Simulation summary

monoclinic Y3Zn7Ga4 (space group C2/m) by r2SCAN meta-GGA => electrons per atom (filled shells, Ga 4p) 3.1, band centre from the Fermi level (filled shells, Ga 4p) -2.88 eV
tetragonal CaAu2Ga2 (space group I4/mmm) by r2SCAN meta-GGA => mean Bader charge (Ca) 1.47 e, mean Bader charge (Au) -1.17 e, mean Bader charge (Ga) 0.43 e
orthorhombic TiW (space group Pmmn) by r2SCAN meta-GGA => interband ε2 (3 eV) 18, interband ε2 (5 eV) 18
Sc3MgPd4 (space group I4/mmm) by r2SCAN meta-GGA => colour CIELAB (L*) 70, colour CIELAB (a*) 9, colour CIELAB (b*) 10, colour CIELAB (C*) 13
Ca5Pt2Ag (space group I4/mcm) by r2SCAN meta-GGA => interband ε2 (0.5 eV) 58, interband ε2 (0.75 eV) 40, interband ε2 (1 eV) 31, interband ε2 (1.25 eV) 21, interband ε2 (1.5 eV) 17, interband ε2 (2 eV) 11
Sr2InGa4Al3 (space group P-4m2) by r2SCAN meta-GGA => computed band gap 0.00 eV
rhombohedral IrPd3Ga4 (space group R3) by r2SCAN meta-GGA => states at Fermi level with spin-orbit coupling 0.39 per eV per atom
hexagonal ZrNi2Zn3 (space group P6/mmm) by r2SCAN meta-GGA => shear modulus 67.3 GPa, Young's modulus 175 GPa, Poisson ratio 0.30, density 8.01 g/cm³, hydrostatic bulk modulus 148 GPa, universal anisotropy index 0.05
ScMgZn2 (space group P63/mmc) by r2SCAN meta-GGA => electrons per atom (filled shells, Sc 3d) 2.4, band centre from the Fermi level (filled shells, Sc 3d) -1.69 eV, electrons per atom (filled shells, Zn 3d) 10, band centre from the Fermi level (filled shells, Zn 3d) -7.63 eV
tetragonal CaMgSe2 (space group P4/mmm) by r2SCAN meta-GGA => computed least direct gap 2.15 eV
monoclinic Ba2CeAg2S5 (space group C2/m) by r²SCAN+rVV10 => field gradient Vzz (Ag) 6.32 ×10²¹ V/m², field gradient's asymmetry (Ag) 0.29, field gradient Vzz (Ba) 7.44 ×10²¹ V/m², field gradient's asymmetry (Ba) 0.26, quadrupole coupling size (Ba) 42.4 MHz, highest NQR line (Ba) 21.5 MHz
monoclinic FrAg2AuS2 (space group C2/m) by r²SCAN+rVV10 => formation energy -0.49 eV/atom
monoclinic RbNI (space group P21/c) by r²SCAN+rVV10 => nearest neighbours (N–N) 1.09 Å, nearest neighbours (Rb–N) 3.16 Å, nearest neighbours (Rb–I) 3.61 Å
tetragonal Sc5Zn3 (space group P4/mmm) by r2SCAN meta-GGA => volume 20.2 Å³/atom
orthorhombic TiMnPt2 (space group Pmmm) by r2SCAN meta-GGA => mean Bader basin volume (Ti) 9.5 Å³, mean Bader basin volume (Mn) 10.7 Å³, mean Bader basin volume (Pt) 19.8 Å³
orthorhombic TiMn6Al5 (space group Immm) by r2SCAN meta-GGA => magnetisation 1.24 T, spin polarisation at Fermi level -33 %
triclinic C12H16Cl4N2O6Pt (space group P-1) by r²SCAN+rVV10 => electrons per atom (filled shells, C 2p) 2.4, band centre from the valence band top (filled shells, C 2p) -5.86 eV, electrons per atom (filled shells, O 2p) 4.7, band centre from the valence band top (filled shells, O 2p) -4.83 eV, electrons per atom (filled shells, Cl 3p) 5.5, band centre from the valence band top (filled shells, Cl 3p) -2.51 eV
tetragonal RhPt9Zn2 (space group P4/mmm) by r2SCAN meta-GGA => states at the Fermi level per eV per atom of its element (Rh 4d) 1.34, states at the Fermi level per eV per atom of its element (Pt 5d) 0.90, states at the Fermi level per eV per atom of its element (Zn 3d) 0.008
tetragonal Ho2Re3Si5 (space group P4/mnc) by r2SCAN meta-GGA => states at the Fermi level per eV per atom of its element (Ho 5d) 0.36, states at the Fermi level per eV per atom of its element (Re 5d) 0.64, states at the Fermi level per eV per atom of its element (Si 3p) 0.13
trigonal ordered Ba0.5Ca0.5PdGa (space group P-3m1) by r2SCAN meta-GGA => unscreened plasma energy of free electrons 4.54 eV, least unscreened plasma energy over polarisations 1.58 eV, lowest plasmon 6.53 eV, plasmonic quality −ε1/ε2 at 633 nm 1.1, sunlight absorbed by an opaque piece 34 %, daylight through a 10 nm film 46 %
weberite-type Ag2MgInF7 by r2SCAN meta-GGA => field gradient Vzz (Mg) -1.35 ×10²¹ V/m², field gradient's asymmetry (Mg) 0.18, quadrupole coupling size (Mg) 6.50 MHz, highest NQR line (Mg) 1.94 MHz, field gradient Vzz (In) 5.37 ×10²¹ V/m², field gradient's asymmetry (In) 0.48
KBeP3O9 (space group P212121) by r2SCAN meta-GGA => quadrupole coupling size (Be) 0.152 MHz, highest NQR line (Be) 0.085 MHz
La2NbPt3Si4 (space group P-4m2) by r2SCAN meta-GGA => quadrupole coupling size (Nb) 10.0 MHz, highest NQR line (Nb) 1.67 MHz
trigonal AgZnGaF6 (space group P-31c) by r2SCAN meta-GGA => electrons per atom (filled shells, Ag 4d) 10, band centre from the valence band top (filled shells, Ag 4d) -0.56 eV, electrons per atom (filled shells, Zn 3d) 10, band centre from the valence band top (filled shells, Zn 3d) -4.62 eV, electrons per atom (filled shells, Ga 4s) 0.4, band centre from the valence band top (filled shells, Ga 4s) -7.58 eV
trigonal NaInUCl6 (space group P-31c) by r²SCAN+U => mean Bader charge (Na) 0.89 e, mean Bader charge (In) 0.86 e, mean Bader charge (U) 2.44 e, mean Bader charge (Cl) -0.70 e
monoclinic La2Ru2Cu (space group C2/c) by r2SCAN meta-GGA => quadrupole coupling size (Ru) 69.8 MHz, highest NQR line (Ru) 20.2 MHz, field gradient Vzz (Cu) -4.70 ×10²¹ V/m², field gradient's asymmetry (Cu) 0.64, quadrupole coupling size (Cu) 25.0 MHz, highest NQR line (Cu) 13.3 MHz
hexagonal YPt4In4 (space group P63/mmc) by r2SCAN meta-GGA => width of hyperbolic range 0.00 eV, mean interband ε2 from 800 to 2500 nm 28
orthorhombic Rb2LiVSe4 (space group Fddd) by r²SCAN+rVV10 => computed band gap 1.36 eV
tetragonal LaZnSi2 (space group I41/amd) by r2SCAN meta-GGA => field gradient Vzz (La) 1.87 ×10²¹ V/m², field gradient's asymmetry (La) 0.09, quadrupole coupling size (La) 9.32 MHz, highest NQR line (La) 2.00 MHz, field gradient Vzz (Zn) 2.98 ×10²¹ V/m², field gradient's asymmetry (Zn) 0.94
tetragonal Rh3IrZn2 (space group P4/mmm) by r2SCAN meta-GGA (remark: metallic, and in good metals electrons carry most of the heat) => bulk over shear modulus 2.51, longitudinal sound speed 5.16 km/s, transverse sound speed 2.63 km/s, mean sound speed 2.95 km/s, Debye temperature 368 K, minimum lattice thermal conductivity 1.0 W/(m K)
orthorhombic Ca2LaPt3 (space group Cmmm) by r2SCAN meta-GGA => interband ε2 (0.5 eV) 23, interband ε2 (0.75 eV) 8.6, interband ε2 (1 eV) 12, interband ε2 (1.25 eV) 24, interband ε2 (1.5 eV) 26, interband ε2 (2 eV) 19
Ti2Ni4Cu3 (space group P-3m1) by r2SCAN meta-GGA => mean Bader charge (Ti) 1.43 e, mean Bader charge (Ni) -0.53 e, mean Bader charge (Cu) -0.25 e